{"formula": "Σ81 (778)[1-10] symmetric tilt grain boundary in bcc Mo", "xc": "LAK + Landauer transport", "remark": "the same calculation in r2SCAN missed its lab check", "specific resistance [fΩ m²]": 0.748, "mean electron reflection probability [%]": 46.5, "Landauer conductance per area [×10¹⁵ S/m²]": 0.6216}